DFT results

formula	space group	case	method	remark	result
bare Ru(0001) surface	-	reaction MoCl5 → MoCl4* + Cl* at a full inhibitor layer of aniline (bound by aniline → C6H6N* + ½ H2; 1.9 per nm²), less one molecule per cell,, 1.57 nm² cell	optB88-vdW//r2SCAN+rVV10	not checked against measurements; its electronic state is in doubt; other bonds change too	reaction energy from the separated reactants to the adsorbed products -5.84 eV
a-InGaZnO (In:Ga:Zn = 4:2:3)	-	O atom (bonded to 3 In at 2.07 to 2.16 Å), defect-free, quenched sample 6	LAK on r2SCAN geometries	such values missed their lab check; a learned potential made the glass	C_Q (e²qQ/h) of ¹⁷O 4.55 MHz
a-InGaZnO (In:Ga:Zn = 5:1:6)	-	O atom (neighbours Zn at 1.87 Å (which has 4 O), In at 2.03 Å (5 O), In at 2.14 Å (6 O); 2.9 Å from the defect) at an O vacancy (charge +2; the missing O was bonded to 2 In and 1 Ga; nearest metals In at 2.2 Å, Ga at 2.5 Å, Zn at 3.2 Å, Zn at 3.3 Å and In at 3.3 Å), 1 eV broadening, energy scale calibrated to ZnO's measured peak	r2SCAN with a full core hole	not checked against measurements; a learned potential made the glass; includes a lasting rearrangement of the glass	cross section at the 1st of 3 maxima in the O K-edge NEXAFS spectrum 0.87 Mb; σ<sub>abs</sub> at O K-edge peak 2 of 3 0.63 Mb; O K-edge absorption cross section at the 3rd of 3 peaks 0.52 Mb
hydroxylated α-Al<sub>2</sub>O<sub>3</sub>(0001) slab carrying 15.3 bridging OH groups per square nanometer of surface	-	C atom (in C3H8HfN; bonded to 3 H and C) of the adsorbed product of the step O-H* + (O)2Hf(NEtMe)2* → (O)3Hf(NEtMe)* + HNEtMe (earlier: Hf(NEtMe)4 binds at O-H and loses NEtMe as HNEtMe, then the grafted group loses NEtMe as HNEtMe to another O-H), coverage 0.73 per nm²	HSE06 ΔSCF on r2SCAN+rVV10 geometries	not checked against measurements; the product may have lower forms	carbon 1s core-electron binding energy shift (ΔCEBE) from the C site with 3 H and one C as bonded neighbours in an isolated TEMAH molecule -1.00 eV
NH<sub>2</sub>/NH-terminated amorphous Si<sub>3</sub>N<sub>4</sub> (4.3 NH<sub>2</sub>/nm², 4.3 NH/nm²)	-	GeH4 adsorbed, 1.16 nm² cell	transition-state theory on HSE06-D3(BJ)//r2SCAN+rVV10	not checked against measurements; one patch of a glass that a learned potential made; the slab has a lower form	Arrhenius activation energy of molecular desorption at 250 °C 0.34 eV; log10 of the rate coefficient for molecular desorption in s⁻¹ at 150 °C 10.4; log10 of the rate coefficient for molecular desorption in s⁻¹ at 250 °C 11.3; log10 of the rate coefficient for molecular desorption in s⁻¹ at 350 °C 11.8; log10 of the rate coefficient for molecular desorption in s⁻¹ at 450 °C 12.1
zincite (ZnO)	-	vanadium substitutional on Zn, charge +3, no free-carrier scattering, 1e20 defects/cm³, averaged over directions	PBEsol (partly with r2SCAN force constants) + T-matrix and Boltzmann transport	the same calculation in r2SCAN missed its lab check on dopants that give free carriers	lattice thermal conductivity κ<sub>L</sub> at 300 K in the mass-only approximation for defect scattering 45.7 W/(m·K)
WAl<sub>5</sub>	No. 182	(10-11)-oriented surface, outer planes as cut: Al/Al/Al/Al at depths of 0.0/0.3/0.6/0.9 Å, number 1 by rising energy of 2 such terminations, which differ deeper down	r2SCAN+rVV10//rev-vdW-DF2	not checked against measurements	work function 4.46 eV
4H-SiC	No. 186	Au substitutional on Si, in its lowest form at each charge	DD-r2SCAN	not checked against measurements	lowest principal value of the force dipole tensor at defect charge q = -1, Fermi level at the top of the valence band (positive when it dilates the crystal) 9.3 eV; intermediate principal value of the elastic dipole tensor (positive = expansive) for charge state -1, Fermi level at the VBM 9.3 eV; elastic dipole tensor, max. principal value (q = -1, E<sub>F</sub> at VBM, > 0 for expansion) 23.2 eV
diamond cubic Si	Fd-3m	C on Si's site next to interstitial Cl, charge +1, atom: Cl with 3 Si at 2.13 to 2.76 Å, part of the defect	HSE06 ΔSCF on r2SCAN geometries	such values missed their lab check, which had only other elements; one k-point can split like atoms by about 0.3 eV	Cl 2p BE shift referenced to the Cl_i defect with charge +1 0.07 eV
pristine Mo(110)	-	surface Mo atom (bonded to 10 Mo, and to C of the adsorbate; level with the adsorbate-free surface's top heavy atom; one of 4 alike) beside reacted HfCp2Me2 (split into C11H13Hf (on Mo) and CH3 (on Mo)), coverage 0.89 per nm²	PBEsol ΔSCF on r2SCAN+rVV10 geometries	its lab check passed, but had no case like this; other products may be lower	Mo 3d5/2 core-level binding energy (CLBE, Fermi-level reference, aligned to one measured peak) 227.73 eV; Mo 3d5/2 binding energy shift relative to the substrate peak -0.17 eV
gas-phase ion-pair formation e⁻ + MoCl4(NEt2) → MoCl3(NEt2)⁺ + Cl⁻ + e⁻	-	-	B2GP-PLYP-D3(BJ)//ωB97X-D3(BJ)	not checked against measurements; spin-contaminated	minimum energy thermochemically required for the reaction at 0 K 6.39 eV
pair of neutral Fe and W atoms in vacuum	-	lowest electronic state found, the interaction energy over the bare nuclei's repulsion	scalar-relativistic r2SCAN	not checked against measurements	screening function at r = 0.3 Å 0.114; screening function at r = 0.35 Å 0.0881; screening function at r = 0.4 Å 0.0680; screening function at r = 0.45 Å 0.0532; screening function at r = 0.5 Å 0.0422; screening function at r = 0.6 Å 0.0272
CaMgSi<sub>2</sub>O<sub>6</sub> in the amorphous state	-	reaction Mg-O + H2O → Mg-OH + H-O of one molecule with one Mg-O bond, at one 2.02 Å bond picked for a low transition state and for a low product, with the attacked Mg bonded to 5 O, and the leaving O to 1 Si, 1 Mg and 1 Ca at angles of 88° and 118° to the bond	PBE0-D3(BJ) on r2SCAN+rVV10 geometries	not checked against measurements; a learned potential made the glass; other bonds change too; the search is unsure in glasses with a metal; includes a lasting rearrangement of the glass	encounter complex energy relative to the infinitely separated molecule and glass -1.18 eV
HfBr<sub>4</sub> on Si<sub>0.5</sub>Ge<sub>0.5</sub>(100)-(2×1):H, one H on every dimer atom	-	coverage 0.82 per nm², intact	r2SCAN+rVV10	one random arrangement of the alloy	shortest Hf-H bond length between adsorbate and surface 2.27 angstrom; largest change in d(Br–Hf) from the free to the adsorbed molecule 0.025 angstrom
substrate-free ZrO<sub>2</sub> film 6 cation layers thick, cut parallel to the (100) plane of the monoclinic P21/c crystal	-	bare	one-shot HSE06 on r2SCAN+rVV10 orbitals and geometries	this method missed its lab check; the k-mesh can miss a band edge	bulk-referenced ionization potential (average of the two surfaces) 8.51 eV
gas-phase dissociation BCpCl2 → BCpCl + Cl	-	-	r2SCAN-D4//ωB97X-D3(BJ)	not checked against measurements	BDE(0 K) 4.80 eV
low-density a-InGaZnO<sub>4</sub> model with ρ = 4.75 g·cm⁻³	-	O atom (neighbours Ga at 1.84 Å (which has 4 O), In at 2.12 Å (5 O), In at 2.13 Å (6 O)), defect-free, quenched sample 3, 1 eV broadening, energy scale calibrated to ZnO's measured peak	LAK with a full core hole on r2SCAN geometries	such values missed their lab check; a learned potential made the glass	O K-edge absorption onset at a cross section of 0.25 Mb 532.01 eV; spectral centroid E<sub>c</sub> of the oxygen K-edge absorption in the range 528 to 548 eV 538.21 eV; E<sub>peak</sub> (O K-edge XAS, peak 1 of 2) 533.9 eV; O K-edge XAS peak position (peak 2 of 2) 537.8 eV
the aqueous oxidation of the Si-Si bond of Si(SiH3)(OH)2-SiH3 (a cluster model of silicon) by H2O2 with HCl	-	3 further explicit waters, etchant at 1 mol/L, its parts already together, multistep oxidation	LC-ωPBE-D3(BJ)/SMD//B3LYP-D4	this method missed its lab check; the change with temperature is unreliable	decadic logarithm of the Eyring–Polanyi rate per bond in s⁻¹ at 80 °C with the pre-formed etchant complex at 1 mol dm⁻³ -4.5
YCuSi	No. 194	r2SCAN structure	GGA-PBEsol	-	ρλ along the a axis at constant λ 19.7 ×10⁻¹⁶ Ω m²; ρλ along the c axis at constant λ 26.5 ×10⁻¹⁶ Ω m²; constant-mean-free-path ρλ (harmonic mean over the three principal axes) 21.5 ×10⁻¹⁶ Ω m²
TiH(CH<sub>3</sub>)Cl<sub>2</sub>* + H* → Ti(CH<sub>3</sub>)Cl<sub>2</sub>* + H<sub>2</sub>* over the Al-terminated γ-TiAl (110) surface	-	-	RPBE//rev-vdW-DF2	the saddle is only one stage's, and another may be higher; DFT didn't follow the whole path	activation barrier from reactants adsorbed at infinite separation 1.45 eV
TaNiB<sub>2</sub>	No. 62	r2SCAN structure, axes b < a < c	r2SCAN + SOC + Boltzmann transport with a constant mean free path	the same calculation in r2SCAN missed its lab check; so anisotropic that a polycrystal's value can lie far from the mean	Hall carrier density at 295 K from the absolute value of the average Hall coefficient 1.66 ×10²² cm⁻³; Hall-effect mobility at 295 K per nm of carrier mean free path 1.61 cm² V⁻¹ s⁻¹
an isolated pair of neutral Mg and Nb atoms	-	lowest electronic state found, spin-unrestricted	scalar-relativistic r2SCAN	-	total spin squared ⟨S²⟩ at an interatomic distance of 1.1 Å 3.83; total spin squared ⟨S²⟩ at an interatomic distance of 1.2 Å 3.93; total spin squared ⟨S²⟩ at an interatomic distance of 1.3 Å 3.95; total spin squared ⟨S²⟩ at an interatomic distance of 1.4 Å 3.98; total spin squared ⟨S²⟩ at an interatomic distance of 1.5 Å 0.86; total spin squared ⟨S²⟩ at an interatomic distance of 1.6 Å 8.97
first intermediate in the aqueous cleavage of the Si-Si bond of SiH(OSiH3)2-SiH3 (a cluster model of silicon's native oxide) by OH⁻	-	3 further explicit waters, etchant at 1 mol/L, associative path; at this point: adduct	ωB97M-V/SMD//B3LYP-D4	-	Si-Si WBO (bond to leaving group) 0.90; IAO partial charge of the central Si 1.22 e; IAO charge on the leaving Si 0.28 e
wurtzite GaN	-	N-on-Ga antisite defect, charge -1, spin 1/2, about Cs symmetry, nucleus: Ga with 4 N at 1.92 to 1.99 Å, 2.75 Å from the atom with the most spin, mean of 2 alike	r2SCAN on HSE06 geometries	-	e²qQ/h for ⁶⁹Ga 14.9 MHz; N↑ − N↓ in the atom's Voronoi cell 0.025 electrons
Si<sub>2</sub>N<sub>2</sub>O	No. 36	Fe substitutional on Si, charge +1, spin 3/2, about C1 symmetry, nucleus: N with 2 Si at 1.76 to 1.77 Å and 1 Fe at 1.79 Å, 1.79 Å from the atom with the most spin	PBEsol on HSE06 geometries	the ground state is unsure	isotropic ¹⁴N hfcc 0.98 MHz; dipolar hyperfine coupling T of ¹⁴N (A∥ = A<sub>iso</sub> + 2T) -1.88 MHz; ¹⁴N quadrupole coupling constant e²qQ/h 1.83 MHz; N↑ − N↓ in the atom's Voronoi cell 0.071 electrons
a free-standing (111) film of 2 cation layers cut from polar orthorhombic (Pca21) HfO2	-	polar axis c, with 4 H2O taken up on each face per 45 Å² cell	one-shot HSE06 on r2SCAN+rVV10 orbitals and geometries	not checked against measurements; some molecules are loosely bound and turn easily; sensitive to the arrangement of H	change in ionization potential relative to the bare film (from the bulk VBM, averaged over both surfaces) -1.47 eV
monoclinic-phase (001) ZrO<sub>2</sub> on top of a-SiO<sub>2</sub>	-	O atom (bonded to 2 Si at 1.62 Å with an angle of 131°; 6.7 Å into the amorphous SiO2 from the interface) in a stack	r2SCAN ΔSCF on HSE06 geometries	atoms' shifts narrowly missed their lab check; one small model of the interface; includes this model's interface dipole	O 1s core-level shift relative to the mean binding energy inside the monoclinic ZrO<sub>2</sub> 1.99 eV
gas-phase electron–SnF<sub>3</sub>I collision process yielding the SnF<sub>2</sub>I⁺ fragment ion, a neutral F atom and 2 free electrons	-	-	r2SCAN-D4//ωB97X-D3(BJ)	not checked against measurements	minimum energy thermochemically required for the reaction at 0 K 13.49 eV
the reaction Rh(acac)(cod)(g) + 11/4 chd(g) → Rh(s) + 55/12 C6H6(g) + 2 CO(g) + 27/4 H2(g)	-	acac: acetylacetonate, chd: 1,3-cyclohexadiene, cod: 1,5-cyclooctadiene	CCSD(T) with measured sublimation enthalpies	-	ΔH<sub>rxn</sub>(298 K) 1.56 eV
MgO	No. 225	Mg PKA, bonded to 6 O, 184-atom cell at 0 K, kicked along [-0.03 0.87 1], 41° from pointing at a bonded neighbour, on a line that passes 0.2 Å from the Mg atom 3.0 Å ahead, one trajectory after a recoil of 39.1 eV	r2SCAN molecular dynamics	-	primary knock-on atom (PKA) kinetic energy E<sub>k</sub> at a simulation time of 34.77 fs 0.13 eV; primary knock-on atom (PKA) kinetic energy E<sub>k</sub> at a simulation time of 52.1 fs 0.21 eV; primary knock-on atom (PKA) kinetic energy E<sub>k</sub> at a simulation time of 77.99 fs 0.15 eV; primary knock-on atom (PKA) kinetic energy E<sub>k</sub> at a simulation time of 114.6 fs 0.47 eV; primary knock-on atom (PKA) kinetic energy E<sub>k</sub> at a simulation time of 173.94 fs 0.14 eV; primary knock-on atom (PKA) kinetic energy E<sub>k</sub> at a simulation time of 256.44 fs 0.01 eV
O adatom layer on the (111) face of copper	-	0.9 nm² cell	r2SCAN+rVV10//rev-vdW-DF2	the surface itself rearranges; at best metastable in rev-vdW-DF2; may be too high, as it was run without spin	adsorbate formation energy averaged over the layer, 8.9 nm⁻², with the chemical potential set by O<sub>2</sub>(g) -1.64 eV
Sc(C<sub>2</sub>H<sub>5</sub>)Br<sub>2</sub>* → Sc(C<sub>2</sub>H<sub>4</sub>)Br<sub>2</sub>* + H* on Al/Sc-terminated Al<sub>3</sub>Sc(111)	-	-	rev-vdW-DF2	this method missed its lab check; the barrier may be too low, as DFT didn't follow the whole path	energy barrier for the surface reaction from the adsorbed initial state 0.78 eV